DFT results

amorphous In-Ga mixed oxide with a molar In-to-Ga ratio of 1:1, O atom (bonded to 1 In and 2 Ga at 1.83 to 2.11 Å), quenched sample no. 4, free of defects by r²SCAN (remark: such values missed their lab check; a learned potential made the glass) => quadrupole coupling C_Q of ¹⁷O 2.87 MHz, field-gradient asymmetry η 0.58
gas-phase ion-pair formation e⁻ + Al(CH2tBu)Cl2 → Al(CH2tBu)Cl⁺ + Cl⁻ + e⁻ by B2GP-PLYP-D3(BJ)//ωB97X-D3(BJ) (remark: not checked against measurements) => thermochemical threshold energy at 0 K 7.92 eV
amorphous In-Zn mixed oxide with a molar In-to-Zn ratio of 2:1, O atom (of a hydroxyl; neighbours Zn at 1.96 Å (which has 4 O), In at 2.30 Å (5 O), In at 2.49 Å (7 O); H at 0.984 Å; 0.98 Å from the defect) at interstitial H (charge -1; as a hydroxyl; nearest metals In at 2.3 Å, Zn at 2.3 Å, In at 2.4 Å, In at 2.5 Å and In at 2.9 Å) by HSE06 ΔSCF on r2SCAN geometries (remark: a learned potential made the glass; it may ionize in a larger cell; metals trap two of the electrons, and in HSE06 such forms are almost never as stable as charge +1; includes a lasting rearrangement of the glass; without the cell's charged background, about 0.2 eV higher per unit of positive charge) => core-level O 1s binding-energy shift (relative to its element's mean in the defect-free film) 1.02 eV
Cl-passivated Si(001)-2×1, reaction BH3(g) + Cl* → BH2* + HCl(g) (exchange with a surface group; the two bonds swap partners) at a surface Ge atom next to Si, computational cell spanning 2.36 nm^2 by r2SCAN+rVV10 => zero-point correction to the activation barrier (from the adsorbed state) -0.11 eV, zero-point correction to the transition-state energy (relative to the separated reactants) 0.00 eV, zero-point correction to the adsorption energy before reaction 0.11 eV, zero-point correction to the reaction energy (from the separated reactants to the separated products) -0.01 eV
amorphous Ga-Zn oxide (Ga:Zn = 2:1), O atom (bonded to 2 Ga and 2 Zn; 3.55 Å from the defect) at interstitial H (charge +1; as a hydroxyl; nearest metals Ga at 2.4 Å, Ga at 2.5 Å, Zn at 2.8 Å, Zn at 2.9 Å and Zn at 3.3 Å) by HSE06 on r2SCAN geometries (remark: such values missed their lab check; a learned potential made the glass; includes a lasting rearrangement of the glass) => quadrupole coupling C_Q of ¹⁷O 2.94 MHz
amorphous InGaZnO4 of low density (4.75 g/cm³), In atom (neighbours O at 2.06, 2.09, 2.11 and 2.12 Å; nearest metal Ga at 3.12 Å; 2.24 Å from the defect) at an O vacancy (charge +1; the missing O was bonded to 3 In; nearest metals In at 2.0 Å, In at 2.2 Å, In at 2.3 Å, Ga at 3.3 Å and Ga at 3.7 Å) by HSE06 on r2SCAN geometries (remark: a learned potential made the glass; this form is never the stable one in HSE06) => net s spin on the atom (in its PAW sphere) 0.016 electrons, net p spin on the atom (in its PAW sphere) 0.010 electrons, net d spin on the atom (in its PAW sphere) 0.005 electrons
amorphous Si3N4 with 4.3 NH2 and 4.3 NH per nm², reaction [C2F3O2]* + MoO2Cl2 → Cl* + [C2F3O2]MoO2Cl at a full inhibitor layer of CF3COOH (bound by CF3COOH + NH2* → C2O2F3* + NH3; 3.4 per nm²), 1.16 nm² cell by optB88-vdW//r2SCAN+rVV10 (remark: not checked against measurements; its edge-sharing tetrahedra may be unusually reactive; one patch of a glass that a learned potential made; the slab has a lower form) => transition-state energy (relative to the separated reactants) 1.25 eV, activation barrier (from the adsorbed state) 2.07 eV, reaction energy (from the separated reactants to the adsorbed products) 0.15 eV, reaction energy (from the separated reactants to the separated products) 0.79 eV
gaseous WMe5⁻, triplet, anion of: pentamethyltungsten by ωB97X-D3(BJ) => shortest W-C distance (center to ligand) 2.137 Å, longest W-C distance (center to ligand) 2.264 Å, smallest C-W-C angle 90 degrees, largest C-W-C angle 180 degrees
Mg-substituted m-phase HfO2 (P21/c) with a Mg cation fraction of 6.25% and a compensating O-vacancy fraction of 3.12%, no applied stress, one SQS realization with cell contents Hf30Mg2O62 by r²SCAN (remark: not checked against measurements) => energy relative to the polar Pca21 phase -62.7 meV per formula unit
isolated neutral As–Au diatomic system, zero of energy at infinitely separated atoms, lowest electronic state obtained by scalar-relativistic PBE0 (remark: not checked against measurements) => interaction energy (0.8 Å apart) 549.5 eV, interaction energy (0.9 Å apart) 340.2 eV, interaction energy (1 Å apart) 212.8 eV, interaction energy (1.1 Å apart) 132.2 eV, interaction energy (1.2 Å apart) 81.97 eV, interaction energy (1.3 Å apart) 50.72 eV
monoclinic hafnium(IV) oxide, Mg-for-Hf substitution (Mg_{Hf}), spin magnetic moments of 1 and 0 μB in charge states -1 and -2, respectively by HSE06 (remark: one charge is never the lowest (negative U); such energies were too low in their lab check) => vertical emission energy if radiative (electron capture at charge -1) 3.27 eV
aqueous cleavage of the Ge-Ge bond of GeH2(GeH3)-GeH3 (a cluster model of germanium) by HF with HCl, 3 further explicit waters, etchant at 1 mol/L, its parts already together, an alternative to the lowest path found, dissociative path by LC-ωPBE-D3(BJ)/SMD//B3LYP-D4 (remark: this method missed its lab check; rough, as a constrained structure stands in for a saddle; ωB97M-V's barriers for Ge and SiGe are far above those from measured etch rates) => Gibbs energy barrier at 25 °C (largest rise from the reactants or any minimum reached first) 179.9 kJ/mol